When Hf-site Ti in monoclinic hafnium oxide (P21/c, #14) (charge +1, spin 1/2, about C1 symmetry, nucleus: O with 3 Hf at 2.03 to 2.15 Å, 2.73 Å from the atom with the most spin) is calculated with HSE06, the net p spin on the atom (in its PAW sphere) is 0.035 electrons.
When a N vacancy in wurtzite gallium nitride (charge +2, spin 1/2, about C3v symmetry, nucleus: N with 4 Ga at 1.90 to 1.97 Å, 1.9 Å from the atom with the most spin, mean of 3 alike) is calculated with HSE06 (remark: this charge is never the stable one), the net p spin on the atom (in its PAW sphere) is 0.017 electrons.
We ran HSE06 on Mg on Si's site next to interstitial H in beta-Si3N4 (P63/m) (charge 0, spin 1/2, about Cs symmetry, nucleus: N with 2 Si at 1.73 to 1.74 Å and 1 Mg at 1.94 Å, with the most spin) and found that its net p spin on the atom (in its PAW sphere) is 0.478 electrons.
We ran HSE06 on an O-on-N antisite in sinoite (disilicon dinitride oxide) (charge 0, spin 1/2, about C1 symmetry, nucleus: N with 3 Si at 1.73 to 1.74 Å, 2.67 Å from the atom with the most spin) (remark: this charge is never the stable one) and found that its net p spin on the atom (in its PAW sphere) is 0.029 electrons.
We ran HSE06 on Sb on Al's site in alpha-Al2O3 (R-3c) (charge -1, spin 1/2, about C3 symmetry, nucleus: O with 4 Al at 1.88 to 2.00 Å, 2.93 Å from the atom with the most spin, mean of 3 alike) and found that its net p spin on the atom (in its PAW sphere) is 0.021 electrons.
When Si-site Y in quartz (silica) (P3221, #154) (charge +1, spin 1, about C1 symmetry, nucleus: O with 1 Si at 1.67 Å and 1 Y at 2.38 Å, 2.84 Å from the atom with the most spin) is calculated with HSE06 (remark: a lower, rearranged state exists), the net p spin on the atom (in its PAW sphere) is 0.690 electrons.
When O-site S in cubic indium oxide (charge +3, spin 1/2, about C1 symmetry, nucleus: O with 4 In at 2.20 to 2.26 Å, 2.78 Å from the atom with the most spin) is calculated with HSE06 (remark: this charge is never the stable one), the net p spin on the atom (in its PAW sphere) is 0.115 electrons.
When a boron–nitrogen divacancy in c-boron nitride (charge +1, spin 1/2, about Cs symmetry, nucleus: N with 3 B at 1.52 Å, with the most spin) is calculated with HSE06, the net p spin on the atom (in its PAW sphere) is 0.453 electrons.
When N on O's site next to a vacancy of O in HfZrO4 (Pc) (polar orthorhombic phase, Hf and Zr in alternate (001) planes, charge 0, spin 1/2, on the O site with 1 Hf and 2 Zr at a mean 2.11 Å and the O site with 2 Hf and 2 Zr at a mean 2.19 Å, about C1 symmetry, nucleus: O with 2 Hf at 2.04 to 2.13 Å and 1 Zr at 2.16 Å, 3.19 Å from the atom with the most spin) is calculated with HSE06, the net p spin on the atom (in its PAW sphere) is 0.017 electrons.
When Zn-site Li paired with a H interstitial defect in IGZO (P2/m, #10) (Ga and Zn ordered in rows, charge +1, spin 1/2, about C1 symmetry, nucleus: O with 2 Ga at 1.91 to 2.11 Å and 2 Zn at 1.97 to 2.02 Å, 2.65 Å from the atom with the most spin) is calculated with HSE06, the net p spin on the atom (in its PAW sphere) is 0.052 electrons.
We ran HSE06 on Zr-site Si in monoclinic zirconia (charge +1, spin 1/2, about C1 symmetry, nucleus: O with 3 Zr at 2.08 to 2.17 Å, 2.71 Å from the atom with the most spin) and found that its net p spin on the atom (in its PAW sphere) is 0.023 electrons.
We ran HSE06 on O-site F paired with a Zn vacancy in B4 zinc oxide (charge +1, spin 1, about Cs symmetry, nucleus: O with 4 Zn at 1.95 to 1.98 Å, 3.02 Å from the atom with the most spin, mean of 2 alike) and found that its net p spin on the atom (in its PAW sphere) is 0.029 electrons.
We ran HSE06 on N-site O paired with an Al vacancy in wurtzite aluminum nitride (P63mc, #186) (charge -1, spin 1/2, about C1 symmetry, nucleus: N with 3 Al at 1.86 to 1.88 Å, with the most spin) and found that its net p spin on the atom (in its PAW sphere) is 0.507 electrons.
When a H interstitial defect paired with an O interstitial defect in 4H-silicon carbide (4H polytype, charge 0, spin 1/2, about C1 symmetry, nucleus: O with 1 C at 1.41 Å and 2 Si at 1.73 to 1.87 Å, part of the defect, 1.87 Å from the atom with the most spin) is calculated with HSE06 (remark: this charge is never the stable one), the net p spin on the atom (in its PAW sphere) is 0.001 electrons.
We ran HSE06 on Ti-site Al in anatase titanium dioxide (I41/amd, #141) (charge +1, spin 1, about Cs symmetry, nucleus: O with 3 Ti at 1.91 to 2.02 Å, 2.71 Å from the atom with the most spin, mean of 2 alike) (remark: a lower, rearranged state exists) and found that its net p spin on the atom (in its PAW sphere) is 0.047 electrons.